Simulation summary

compound, case, method, remark, result
a free-standing (011) film of 8 cation layers cut from polar orthorhombic (Pca21) Hf0.5Zr0.5O2, "polar axis c, Hf and Zr in alternate planes, with 1 HCl taken up on each face per 37 Å² cell", r2SCAN+rVV10, not checked against measurements; it may have no barrier to the lower form; only metastable, mean bond length in cation layer 7 (counted from the polarization's positive face) 2.125 Å; mean bond length in cation layer 8 (counted from the polarization's positive face) 2.141 Å
a free-standing (101) film of 8 cation layers cut from polar orthorhombic (Pca21) ZrO2, "polar axis c, with 1 × (O replaced by N on the positive face and O replaced by F on the negative face) per 37 Å² cell", r2SCAN+rVV10, not checked against measurements, mean bond length in cation layer 7 (counted from the polarization's positive face) 2.144 Å; mean bond length in cation layer 8 (counted from the polarization's positive face) 2.060 Å
unsupported 8-cation-layer (011) slab cleaved from ferroelectric o-HfO2 (Pca21), "P ∥ c, 3 H2O(ads) per face and 1 H⁺ transferred (+ face → − face) per 37 Å² cell", r2SCAN+rVV10, not checked against measurements, mean bond length in cation layer 7 (counted from the polarization's positive face) 2.130 Å; mean bond length in cation layer 8 (counted from the polarization's positive face) 2.109 Å
"freestanding (210)-oriented film of rocksalt MgO (Fm-3m, 16 cation layers thick)", "cell: 2×1, cell area: 39 Å², HF uptake: 2 per face per cell", r2SCAN+rVV10, not checked against measurements, "mean bond length in cation layer 7 (counted from the surface, mean of both faces) 2.093 Å; mean bond length in cation layer 8 (counted from the surface, mean of both faces) 2.094 Å"
a free-standing (0001) film of 7 cation layers cut from wurtzite (P63mc) GaN, bare, r2SCAN+rVV10, not checked against measurements, mean bond length in cation layer 7 (counted from the polarization's positive face) 1.895 Å
"a free-standing (01-12) film of 14 cation layers cut from α (corundum, R-3c) Al2O3", "indexed on a 4.8 × 4.8 × 13.0 Å cell, bare", r2SCAN+rVV10, not checked against measurements, "mean bond length in cation layer 7 (counted from the surface, mean of both faces) 1.898 Å"